Y2CrFe in R3m, substitutional vanadium impurity at the Cr site, 1 of 7 replaced / LDA (remark: doubtful: it includes the strain energy of another functional's geometry) / energy of substitution 0.0 eV
ScRh2NiB in P4/mmm, Ru substituting for Rh, 1 in 12 / LDA (remark: doubtful: it includes the strain energy of another functional's geometry) / energy of substitution 0.9 eV